[MACE-MPA-0 (machine-learned potential)] SnGe2Si3N8 [Pm]: bulk modulus B = 169 GPa
[HSE06+D3] C4Cl3CoO4Si [R3]: calculated energy gap = 5.4 eV
[DFT-r2SCAN] WTi2Al3 [Amm2], +1.2% uniaxial strain along [001]: cell length a = 4.027 Å, lattice constant b = 3.721 Å, cell length c = 12.56 Å, theoretical density = 6.360 g/cm³, ⟨dNN⟩ = 2.742 Å, minimum first-shell distance around W = 2.742 Å
[DFT-PBEsol] Pd4Ni [R-3m], spins ferromagnetic: net magnetic moment μ = 0.4 μB per atom
[DFT (LDA)] Cs2HfClBr5 [I4mm] (remark: doubtful): reciprocal of the direction-averaged inverse hole effective mass = 1.281 mₑ
[PET-OMat-S (machine-learned potential)] LiTi2C [R-3m]: mean atomic volume = 15 Å3/atom
[r2SCAN+D3(BJ)] C4H12Br4FeP [F-43m], at 2 GPa (remark: doubtful): electron band mass = 6.85 mₑ
[DFT-HSE06] Bi2GeO5 [Cmc21], +2% biaxial strain in the (100) plane: calculated minimum direct band gap = 3.685 eV; vs experiment: Bi2GeO5 (orthorhombic, Cmc21): optical gap 3.35 eV (powder, nanostructure, from absorption edge near 370 nm, nanosheet microflowers, UV-vis diffuse reflectance)